Computed values

| Compound | Case | Theory | Remark | Result |
|---|---|---|---|---|
| Ga₀.₉₃₇₅In₀.₀₆₂₅Sb–AlSb heterointerface (substrate: InAs₀.₆₈₇₅Sb₀.₃₁₂₅(110)) | - | HSE06+SOC | - | conduction band offset of AlSb with respect to Ga0.9375In0.0625Sb 0.762 eV; valence band offset of Ga0.9375In0.0625Sb with respect to AlSb 0.490 eV; calculated energy gap of Ga0.9375In0.0625Sb 0.248 eV; calculated energy gap of AlSb 1.501 eV |
| Ir(111) on top of HfSiO₄(100) | - | r2SCAN+rVV10 | this method failed a lab check: a work of adhesion's change between two substrates | interfacial work of separation 1.08 J m⁻²; adhesion energy Wad (capped at twice the metal's surface energy) 1.08 J m⁻²; contact angle (CA) 129 ° |
| IrSn on top of Si(110) | - | r2SCAN with HSE06 band edges | this method failed its lab check | ΦBn 0.68 eV; ΦBp 0.44 eV |
| TiAl(101) on top of AlF₃(11−20) | - | r2SCAN+rVV10 | - | equilibrium interfacial distance d0 1.65 angstrom |
| Ti(0001) on top of NaF(001) | - | r2SCAN+rVV10 with HSE06 band edges | - | ΦBn 1.70 eV |
| Ga₄GeO₈(20-1)/MgB₄(100) heterostructure | - | r2SCAN+rVV10 with HSE06 band edges | - | valence band offset of Ga₄GeO₈ with respect to MgB₄ -5.82 eV; conduction band offset of Ga₄GeO₈ with respect to MgB₄ -2.25 eV |
| InGaSb₂(100) [zincblende (110)] covered by TaB(001) | - | r2SCAN+rVV10 | this method failed a lab check: work of separation | interfacial work of separation 1.99 J m⁻² |
| substitutional Zn on the Ga or In site at the In₀.₂₅Ga₀.₇₅N/GaN(0001) heterointerface | 2.85×10¹⁴ cm⁻² | r2SCAN | - | energy at the In site in bulk In₀.₂₅Ga₀.₇₅N relative to the main interface site 0.06 eV; energy at the Ga site in bulk In₀.₂₅Ga₀.₇₅N relative to the main interface site -0.05 eV |
| I4/mcm Ta5Si3(211) on R-3m MgB9N(10-11) | - | r2SCAN+rVV10 | - | d_min (film–substrate) 2.01 angstrom; dipole-induced potential shift at the interface 0.20 eV |
| P63/mmc V2GaC(0001) on P42/nmc ZrO2(001) | - | r2SCAN+rVV10 | - | d_min (film–substrate) 2.01 angstrom; dipole-induced potential shift at the interface 0.68 eV |
| Si channel with an a-Sc₀.₇Ta₀.₃O₁.₈ dielectric | - | r2SCAN with hybrid band edges | a learned potential made the glass; this method failed its lab check | ΔEc (barrier for electrons) 1.297 eV; ΔEv (barrier for holes) 3.435 eV |
| NiAl(110) on top of O-terminated PtCoO₂(0001) | - | r2SCAN+rVV10 | - | equilibrium interfacial distance d0 1.82 angstrom |
| SnS/BiI₃ van der Waals heterostructure | - | HSE06 with r2SCAN's spin-orbit shift | - | calculated energy gap of BiI₃ 2.164 eV; calculated energy gap of SnS 2.126 eV |
| Mo(110) on top of Ti-terminated CaTiO₃(010) | - | r2SCAN+rVV10 with HSE06 band edges | - | ΦBn 0.44 eV |
| SiO₂(101) (P4₁2₁2) covered by InF₃(0001) | - | r2SCAN+rVV10 | - | d_min (film–substrate) 1.58 angstrom; dipole-induced potential shift at the interface -2.87 eV |
| Ba₂ZrO₄(110) covered by tetragonal MoO₂(100) | - | r2SCAN+rVV10 | this method failed a lab check: work of separation | interfacial work of separation 1.50 J m⁻² |